First-principles data

PtCo₂NiAl₄ (space group P4/mmm) by revPBE → DOS near EF (about ±0.4 eV) 0.483 states/eV per atom
simple cubic Ge (space group Pm-3m) by GGA-PBEsol → DOS near EF (about ±0.4 eV) 0.463 states/eV per atom
ZrPtS₂Se₂ (space group P3m1), neutral selenium-on-sulfur antisite defect (next to 3 Zr), 24-atom supercell by LDA → DOS near EF (about ±0.4 eV) 0.130 states/eV per atom
ordered Hf₀.₅Zr₀.₅Al₃ (space group I4mm), scandium at the hafnium position, dopant: Sc, 11.1% by GGA-PBEsol → DOS near EF (about ±0.4 eV) 0.268 states/eV per atom
ThAl₂ (space group Fd3̄m), germanium at the aluminum position, 1 out of 16 by GGA-PBEsol → DOS near EF (about ±0.4 eV) 0.812 states/eV per atom
LiRh (space group P-6m2), neutral Rh vacancy, 36-atom cell by GGA-PBEsol (remark: doubtful) → DOS near EF (about ±0.4 eV) 0.680 states/eV per atom
FeNbO₄ (iron(III) niobate) (space group Cmmm), chlorine at the oxygen position (next to 2 Fe and 1 Nb), in-plane biaxial strain of +2%, (001)-oriented ({001} in the tetragonal setting), 1 of 16 sites doped by GGA-PBEsol (remark: not the ground state; doubtful) → DOS near EF (about ±0.4 eV) 0.300 states/eV per atom, spin polarization near EF -61.24 %
Ru2Al3 (space group I4/mmm), Zn substituting for Al (next to 9 Al and 5 Ru), 1 in 15 by GGA-PBEsol → DOS near EF (about ±0.4 eV) 0.365 states/eV per atom
MoNbS4 (space group P-6m2), neutral Mo vacancy, under -1.2% of biaxial strain in the (0001) plane, 24-atom cell by GGA-PBE → DOS near EF (about ±0.4 eV) 0.697 states/eV per atom
TiNbCN (space group I4̄m2) by revPBE → DOS near EF (about ±0.4 eV) 0.347 states/eV per atom
HfNbC₂ (space group R3̄m), titanium at the niobium position, 1 out of 7 by AM05 → DOS near EF (about ±0.4 eV) 0.296 states/eV per atom
A15 Mo3Ga (space group Pm-3n) by GGA-PBE → DOS near EF (about ±0.4 eV) 0.461 states/eV per atom
RbCd4As3 (space group R-3m), C substituting for As (4-fold site), 8.33% C by revPBE+D3(BJ) → DOS near EF (about ±0.4 eV) 0.136 states/eV per atom
ordered PtS₀.₅SeTe₀.₅ (space group P3m1), bromine at the sulfur position, 1 out of 4 by LDA → DOS near EF (about ±0.4 eV) 0.334 states/eV per atom
Li₂AuCd (space group Fm3̄m) by GGA-PBEsol → DOS near EF (about ±0.4 eV) 0.292 states/eV per atom
YSi₂ (yttrium disilicide) (space group P6/mmm), hafnium at the yttrium position, 1 out of 12 by GGA-PBEsol → DOS near EF (about ±0.4 eV) 0.514 states/eV per atom